DFT results

Mn3CoGa4 in P4/mmm, No. 123, +2% (110) biaxial strain | PET-OMat-S (machine-learned potential) | E(ε) − E(0): 5.452 meV per atom | direction-averaged in-plane stress σ_ip (positive for tension): 3.255 GPa
Mn4Hg2S5Se in P3m1 | DFT-PBEsol | DOS within ~0.4 eV of E_F: 0.291 states/eV per atom | spin polarization near the Fermi level: -59.53 % | largest on-site spin moment: 4.335 μ_B
NbCuTe2 in P21/m, No. 11 | PBEsol+DMFT | largest long-lived d-shell local moment in the paramagnetic state: 0.124 μ_B | maximum instantaneous local moment of a d shell: 1.733 μ_B | m*/m_band: 1.091
BaSrIn2Al2Te8 in P422, No. 89 | DFT-PBEsol | volume: 34.8 Å³ per atom